Calculated properties

[HSE06 (relaxed in HSE06)] H2O impurity (one molecule, intact or as two OH) in amorphous InGaZnO₄ from a 270 K/ps quench, at a site beside a void where it rests at charge 0 as two hydroxyls, with O bonded to Ga at 1.91 Å, In at 2.22 Å, Zn at 2.35 Å, and O bonded to Zn at 2.00 Å, Zn at 2.06 Å, In at 2.25 Å, Fermi level at the conduction band minimum, against water vapour (remark: a learned potential made the glass; not checked against measurements, and a related check on crystals missed; without dispersion; one site in one model; includes a lasting rearrangement of the glass): energy required to form the defect in charge state 0 = -1.36 eV
[PBEsol on r2SCAN geometries] α-quartz SiO2(10-10) with 7.6 vicinal silanols per nm², recoil ejection of OH from the surface, kick along the outward normal to the group OH as a whole, which has 1 O-Si bond to the surface and whose O lies 0.01 Å below the highest atom, 1.31 nm² cell at 0 K (remark: not checked against measurements): energy to remove a neutral OH fragment to infinity without any relaxation = 6.72 eV
[rev-vdW-DF2//r2SCAN+rVV10] Ru (0001), bare, dicarbonyl(methylcyclopentadienyl)(nitrosyl)molybdenum adsorbed, 1.01 nm² cell (remark: this method missed its lab check on desorption): energy of molecular adsorption, with negative values meaning bound = -4.29 eV